First-principles data

According to GGA-PBEsol, CuAl2 [Immm, no. 71] has a DOS within ~0.2 eV of EF of 0.339 states/eV per atom and an average electron speed at the Fermi level of 10.88 10⁵ m/s.
According to GGA-PBEsol, the (110) surface plane of WTiGe2Si2 [F222, no. 22] (d_slab = 6.2 Å) has a DOS within ~0.2 eV of EF of 0.577 states/eV per atom.
At the GGA-PBEsol level, the (010) surface plane of AgMo [P21/m, no. 11] (d_slab = 6.1 Å) shows a DOS within ~0.2 eV of EF of 0.843 states/eV per atom.
At the PBE+D3(BJ) level, a sheet of NbOSe [P63mc] (1 layer) shows a DOS within ~0.2 eV of EF of 1.217 states/eV per atom.
At the r2SCAN+SOC level, the (100) surface plane of WGeSi [I4mm, no. 107] (d_slab = 4.9 Å) shows a DOS within ~0.2 eV of EF of 0.416 states/eV per atom.
According to GGA-PBEsol, the (100) surface of CsMnP [P4/nmm] (3.8 Å film) has a DOS within ~0.2 eV of EF of 0.673 states/eV per atom, a spin polarization near the Fermi level of -52.59 % and a highest spin moment of any atom of 2.582 Bohr magnetons.
According to rev-vdW-DF2, the (110) surface of RuPdZnPb [P4mm] (4.6 Å film) (remark: doubtful) has a DOS within ~0.2 eV of EF of 0.458 states/eV per atom.
According to GGA-PBE, the (11-20) surface of Ni2Cu [P-3m1] (6.3 Å film) has a DOS within ~0.2 eV of EF of 1.414 states/eV per atom, a spin polarization near the Fermi level of -71.94 % and a highest spin moment of any atom of 0.692 Bohr magnetons.